{"compound": "beta-AuSe", "method": "r2SCAN+rVV10", "barrier to sliding [meV/Å²]": 6.11}
{"compound": "Nb2CS2", "space_group": "R-3m", "method": "r2SCAN+rVV10", "barrier to sliding [meV/Å²]": 1.63}